{"formula": "K2CuIO6", "sg": "R3", "xc": "DFT-r2SCAN", "calculated least direct gap [eV]": 1.35}
{"formula": "ZnGaZrN3", "sg": "R3m", "xc": "DFT-r2SCAN", "volume [Å³ per atom]": 12.0}
{"formula": "HfCu2Si2", "sg": "I4/mmm", "case": "no spin", "xc": "DFT-r2SCAN", "formation energy [eV per atom]": -0.40}
{"formula": "KLiTe", "sg": "P4/nmm", "xc": "DFT-HSE06", "calculated least direct gap [eV]": 3.28}
{"formula": "Nb2VC2", "sg": "R3m", "xc": "DFT-r2SCAN", "volume [Å³ per atom]": 12.1}
{"formula": "BeW2F8", "sg": "C2", "xc": "r2SCAN+U", "largest atomic moment [μB]": 1.48, "magnetisation [T]": 0.00, "lead of parallel spins over the best other order [meV per magnetic atom]": -30}
{"formula": "ZnHf3P2N8", "sg": "R-3m", "xc": "DFT-HSE06", "calculated band gap [eV]": 0.00}
{"formula": "PuPt3", "sg": "Pm-3m", "xc": "DFT-r2SCAN", "largest atomic moment [μB]": 4.34, "magnetisation [T]": 0.72, "size of the spin polarisation at Fermi level [%]": 91, "lead of parallel spins over the best other order [meV per magnetic atom]": 141}
{"formula": "LiAgSe", "sg": "P4/nmm", "xc": "DFT-r2SCAN", "magnetic moment [μB per atom]": 0.00}
{"formula": "Mn2CoCuAs2", "sg": "I-42d", "xc": "DFT-r2SCAN", "formation energy [eV per atom]": -0.22}
{"formula": "K2MnCl6", "sg": "Fm-3m", "case": "double counting: following, kelvin: 600", "xc": "PBEsol+DMFT at 600 K, paramagnetic", "gap of the paramagnet by DMFT [eV]": 1.8, "paramagnet's largest lasting local moment along one axis by DMFT [μB]": 3.2}
{"formula": "NiFe2O4", "sg": "Cmc2_1", "xc": "r2SCAN+U", "largest atomic moment [μB]": 3.97, "magnetisation [T]": 0.32, "lead of parallel spins over the best other order [meV per magnetic atom]": -156.1, "experimental value": "NiFe2O4 (Fd-3m): ordered moment = 4.73 μB (for Fe, octahedral site, neutron diffraction); NiFe2O4 (spinel, Fd-3m): saturation magnetisation = 0.34 T (293 K)"}
{"formula": "Lu2SbS3I3", "sg": "P21/m", "xc": "DFT-HSE06", "calculated least direct gap [eV]": 2.46}
{"formula": "ErAgTe2", "sg": "P3m1", "xc": "DFT-r2SCAN", "remark": "4f moments left out", "magnetic moment [μB per atom]": 0.00}
{"formula": "YPt2Sn", "sg": "Fm-3m", "xc": "DFT-r2SCAN", "magnetic moment [μB per atom]": 0.00}
{"formula": "Cs2NaAgBr6", "sg": "I4/mmm", "xc": "HSEsol", "volume [Å³ per atom]": 33.8}